Computed values

| compound | system | theory | remark | result |
|---|---|---|---|---|
| amorphous In-Zn-O with In:Zn = 1:5 | metal with a share of the trapped electrons at an O vacancy holding one H (charge -1; with two electrons trapped on metals) | HSE06 on r²SCAN geometries | such values missed their lab check; a learned potential made the glass; most sites may ionize in a larger cell; some sites include a lasting rearrangement of the glass; most sites are probably less stable than at charge +1 | average magnitude of C_Q(⁶⁷Zn) over 22 such Zn sites 24.5 MHz; unsigned ⁶⁷Zn QCC (C_Q), min. over 22 Zn sites 11.1 MHz; max abs(C_Q) of ⁶⁷Zn over 22 sites where the atom is Zn 45.8 MHz; 1σ variation over 22 Zn sites in the unsigned ⁶⁷Zn NMR quadrupolar coupling C_Q 11.1 MHz; size of the quadrupole coupling C_Q of ⁶⁷Zn, mean over the 4 sites where it's bonded to 2 O 41.6 MHz; site-averaged ⁶⁷Zn quadrupolar coupling magnitude abs(C_Q) over 4 sites bonded to 2 O and 1 H 27.8 MHz |
| amorphous Ga-Zn-O with Ga:Zn = 1:2 | nearest metal to an H on metal at an O vacancy holding one H (charge -1; with two electrons trapped on metals) | r²SCAN | such values missed their lab check; a learned potential made the glass; some sites may ionize in a larger cell; some sites include a lasting rearrangement of the glass; most sites are probably less stable than at charge +1 | average magnitude of C_Q(⁶⁷Zn) over 13 such Zn sites 25.3 MHz; unsigned ⁶⁷Zn QCC (C_Q), min. over 13 Zn sites 7.1 MHz; max abs(C_Q) of ⁶⁷Zn over 13 sites where the atom is Zn 56.0 MHz; 1σ variation over 13 Zn sites in the unsigned ⁶⁷Zn NMR quadrupolar coupling C_Q 13.1 MHz; average magnitude of C_Q(⁷¹Ga) over 10 such Ga sites 21.8 MHz; smallest magnitude of the ⁷¹Ga quadrupole coupling constant C_Q over 10 sites where the metal is Ga 11.6 MHz |
| amorphous Ga-Zn oxide (Ga:Zn = 5:1) | nearest metal to an H on metal at an O vacancy holding one H (charge -1; with two electrons trapped on metals) | r²SCAN | such values missed their lab check; a learned potential made the glass | average magnitude of C_Q(⁶⁷Zn) over 4 such Zn sites 21.9 MHz; unsigned ⁶⁷Zn QCC (C_Q), min. over 4 Zn sites 13.6 MHz; max abs(C_Q) of ⁶⁷Zn over 4 sites where the atom is Zn 28.6 MHz; 1σ variation over 4 Zn sites in the unsigned ⁶⁷Zn NMR quadrupolar coupling C_Q 6.9 MHz |
| amorphous In-Ga-Zn oxide (In:Ga:Zn = 5:1:3) | metal with a share of the trapped electrons at an O vacancy (charge 0) | LAK on r²SCAN geometries | such values missed their lab check; a learned potential made the glass; some sites may ionize in a larger cell; some sites aren't minima in HSE06 | average magnitude of C_Q(⁶⁷Zn) over 8 such Zn sites 19.6 MHz; unsigned ⁶⁷Zn QCC (C_Q), min. over 8 Zn sites 10.4 MHz; max abs(C_Q) of ⁶⁷Zn over 8 sites where the atom is Zn 31.4 MHz; 1σ variation over 8 Zn sites in the unsigned ⁶⁷Zn NMR quadrupolar coupling C_Q 9.2 MHz |
| In-Ga-Zn oxide (amorphous, 3:1:1 metal atomic ratio) | metal with a share of the trapped electrons at interstitial H (charge -1; with two electrons trapped on metals) | HSE06 on r²SCAN geometries | such values missed their lab check; a learned potential made the glass; most sites may ionize in a larger cell; some sites aren't minima in HSE06; some sites include a lasting rearrangement of the glass; most sites are probably less stable than at charge +1 | average magnitude of C_Q(⁶⁷Zn) over 8 such Zn sites 21.5 MHz; unsigned ⁶⁷Zn QCC (C_Q), min. over 8 Zn sites 10.7 MHz; max abs(C_Q) of ⁶⁷Zn over 8 sites where the atom is Zn 34.1 MHz; 1σ variation over 8 Zn sites in the unsigned ⁶⁷Zn NMR quadrupolar coupling C_Q 8.1 MHz |